Within r²SCAN, cubic NiSi₂ (space group No. 225) (fluorite structure, (111)[112̄] shear, other stress components relaxed) is found to have a d(Si–Si) (most elongated Si–Si bond, shear strain γ = 17.5%) of 2.860 Å, a d(Si–Si) (most elongated Si–Si bond, shear strain γ = 21%) of 2.909 Å, a d(Si–Si) (most elongated Si–Si bond, shear strain γ = 23.8%) of 2.993 Å, a d(Si–Si) (most elongated Si–Si bond, shear strain γ = 24.5%) of 3.035 Å, a d(Si–Si) (most elongated Si–Si bond, shear strain γ = 25.4%) of 3.092 Å and a d(Si–Si) (most elongated Si–Si bond, shear strain γ = 26.2%) of 3.149 Å.